First-principles data

Within AMSET without the carriers' screening of phonons (r2SCAN's bands fitted to HSE06's, with spin-orbit coupling), MgAl<sub>2</sub>SiN<sub>4</sub> (Pmn2<sub>1</sub>) (temperature: 900, bands: hse06, carriers: holes, doping: 19) is found to have a Seebeck coefficient calculated with AMSET at 900 K and a hole concentration of 10¹⁹ cm⁻³ of 573 uV/K, an AMSET power factor S²σ at optimal hole doping at 900 K of 5.7 μW/(cm K²), a (S²σ)_max for hole doping along the highest-PF axis (AMSET, T = 900 K) of 10.0 μW/(cm K²), a p-type power factor anisotropy at 900 K (AMSET, best-axis peak over worst-axis value at the same doping) of 3.6 and a peak p-type ZT at 900 K with an assumed lattice thermal conductivity of 0.45. Sr<sub>3</sub>GaN<sub>3</sub> (P6<sub>3</sub>/m) (temperature: 900, bands: hse06, carriers: holes, doping: 19) was studied in AMSET without the carriers' screening of phonons (r2SCAN's bands fitted to HSE06's, with spin-orbit coupling), where its Seebeck coefficient calculated with AMSET at 900 K and a hole concentration of 10¹⁹ cm⁻³ equals 597 uV/K, its AMSET power factor S²σ at optimal hole doping at 900 K equals 6.3 μW/(cm K²), its (S²σ)_max for hole doping along the highest-PF axis (AMSET, T = 900 K) equals 16.2 μW/(cm K²), its p-type power factor anisotropy at 900 K (AMSET, best-axis peak over worst-axis value at the same doping) equals 11.5 and its peak p-type ZT at 900 K with an assumed lattice thermal conductivity equals 0.48. Within AMSET without the carriers' screening of phonons (r2SCAN's bands fitted to HSE06's, with spin-orbit coupling), CuGa<sub>3</sub>As<sub>2</sub>Te<sub>2</sub> (P-4m2) is found to have a Seebeck coefficient calculated with AMSET at 900 K and a hole concentration of 10¹⁹ cm⁻³ of 422 uV/K, a polar optical phonon scattering rate of holes in the pure crystal at 900 K of 52.6 per ps and a ratio of POP to total scattering rate for holes in the pristine crystal at T = 900 K of 79 %. Within AMSET without the carriers' screening of phonons (r2SCAN's bands fitted to HSE06's, without spin-orbit coupling), Sr<sub>3</sub>(BO<sub>3</sub>)As (P6<sub>3</sub>/mmc) (temperature: 900, bands: hse06, carriers: holes, doping: 19) is found to have a Seebeck coefficient calculated with AMSET at 900 K and a hole concentration of 10¹⁹ cm⁻³ of 554 uV/K, an AMSET power factor S²σ at optimal hole doping at 900 K of 3.3 μW/(cm K²), a (S²σ)_max for hole doping along the highest-PF axis (AMSET, T = 900 K) of 7.5 μW/(cm K²), a p-type power factor anisotropy at 900 K (AMSET, best-axis peak over worst-axis value at the same doping) of 6.0 and a peak p-type ZT at 900 K with an assumed lattice thermal conductivity of 0.28. ordered Ga<sub>0.875</sub>Al<sub>0.125</sub>Sb (F-43m) was studied in AMSET without the carriers' screening of phonons (r2SCAN's bands fitted to HSE06's, with spin-orbit coupling), where its Seebeck coefficient calculated with AMSET at 900 K and a hole concentration of 10¹⁹ cm⁻³ equals 367 uV/K, its polar optical phonon scattering rate of holes in the pure crystal at 900 K equals 16.3 per ps, its ratio of POP to total scattering rate for holes in the pristine crystal at T = 900 K equals 71 % and its AMSET-predicted p-type electrical conductivity at a carrier density of 10¹⁹ cm⁻³ and T = 900 K equals 245 S/cm. ordered CuGaSe<sub>0.5</sub>S<sub>1.5</sub> (C2) (temperature: 900, bands: hse06, carriers: holes, doping: 19) was studied in AMSET without the carriers' screening of phonons (r2SCAN's bands fitted to HSE06's, without spin-orbit coupling), where its Seebeck coefficient calculated with AMSET at 900 K and a hole concentration of 10¹⁹ cm⁻³ equals 526 uV/K, its AMSET power factor S²σ at optimal hole doping at 900 K equals 28.3 μW/(cm K²), its (S²σ)_max for hole doping along the highest-PF axis (AMSET, T = 900 K) equals 29.2 μW/(cm K²), its p-type power factor anisotropy at 900 K (AMSET, best-axis peak over worst-axis value at the same doping) equals 1.1 and its peak p-type ZT at 900 K with an assumed lattice thermal conductivity equals 1.23.